At the DFT (r2SCAN) level, a Zn atom (bonded to 4 O; 2.66 Å from the defect) at interstitial H (charge -1; as H on metal; nearest metals In at 1.7 Å, Zn at 2.7 Å, In at 2.7 Å, Zn at 3.9 Å and Ga at 3.9 Å) in underdense amorphous InGaZnO4 of density 5.53 g/cm³ (remark: not checked against measurements; a learned potential made the glass; usually not the lowest form at this charge; includes a lasting rearrangement of the glass; without the cell's charged background, about 0.2 eV higher per unit of positive charge; with the core hole its sign may differ) shows a Zn 1s XPS binding energy shift (initial-state approximation) referenced to the mean of all Zn sites in the defect-free film of -0.10 eV and a Zn 1s binding energy shift without final-state effects, relative to the same atom in the absence of the defect of -0.10 eV.
At the PBEsol ΔSCF on r2SCAN+rVV10 geometries level, an F atom (bonded to 2 Al of the surface) of reacted WF6 (split into F5W (on Al and Ni) and F (on Al)) on clean NiAl(110) (coverage 1.08 × 10¹⁴ cm⁻²) (remark: its lab check passed, but had no case like this; other products may be lower) shows a F 1s BE (vs. EF, one-point calibration to experiment) of 684.95 eV.
According to RPBE on rescaled PBEsol geometries, a suspended 0.59 nm diameter [100]-oriented nanowire of cobalt (Co) (Fm-3m) (temperature 300 K, axial current flow, 9 atoms in the 1D unit cell) (remark: not checked against measurements) has a Sharvin conductance of 5.82 G₀, an area-specific ballistic conductance G_bal/A of 1.59 ×10¹⁵ S/m², a ballistic G/A as a fraction of the bulk value of 0.967, a σ/σ_bulk (same constant τ) of 0.943 and a ratio of majority-spin to total ballistic conductance of 48 %.
At the r2SCAN on r2SCAN+rVV10 geometries level, a surface Ru atom (bonded to O and 9 Ru, and to F of the adsorbate; 1.1 Å below the adsorbate-free surface's top heavy atom) beside intact adsorbed MoF6 on Ru(0001) with a quarter monolayer of atomic oxygen adsorbed at hcp hollows in a (2×2) arrangement (coverage 0.99 × 10¹⁴ cm⁻²) (remark: partly dissociated, with a bond stretched by over 18%) shows an atoms-in-molecules (AIM) charge on Ru in the ground state of 0.43 e and a Bader charge on core-ionised Ru, counting the hole's positive charge of 0.10 e.